| Formula | Symmetry | System | Method | Density of electronic states g(E) within roughly 0.4 eV on either side of the Fermi level [states/eV per atom] |
|---|---|---|---|---|
| monoclinic YC₂ | #12 | N_C (next to 1 C), 1 in 16 | GGA-PBEsol | 0.146 |